Computed values

Within PBEsol on r²SCAN geometries, dissolved Y in Ni2Al3 in P-3m1 (rich limits set by the pure elements or spontaneous vacancies, ignoring other compounds) (remark: the same calculation in r2SCAN missed its lab check; this route is in doubt) is found to have a Ni-rich equilibrium activation enthalpy of diffusion via V_Ni, with its most stable site as the zero of energy of 6.26 eV, a Q (V_Al mechanism, equilibrium, Ni-rich, from the most stable site) of 2.50 eV, a Q (V_Ni mechanism, equilibrium, Al-rich, from the most stable site) of 2.13 eV and an Al-rich equilibrium activation enthalpy of diffusion via V_Al, with its most stable site as the zero of energy of 3.54 eV.
Within RPBE on r²SCAN geometries, dissolved Bi in Ni2Si in Pnma (rich limits set by the pure elements or spontaneous vacancies, ignoring other compounds) (remark: the same calculation in r2SCAN missed its lab check; this route is in doubt) is found to have a Ni-rich equilibrium activation enthalpy of diffusion via V_Ni, with its most stable site as the zero of energy of 4.98 eV and a Q (V_Ni mechanism, equilibrium, Si-rich, from the most stable site) of 1.90 eV.
Ti in solid solution in trinickel silicide in No. 221 (chemical-potential range limited by precipitation of the pure elements or by vacancies forming spontaneously, without other compounds as competing phases) was studied in RPBE on r²SCAN geometries (remark: the same calculation in r2SCAN missed its lab check; this route is in doubt), where its Ni-rich equilibrium activation enthalpy of diffusion via V_Ni, with its most stable site as the zero of energy equals 3.69 eV and its Q (V_Ni mechanism, equilibrium, Si-rich, from the most stable site) equals 1.63 eV.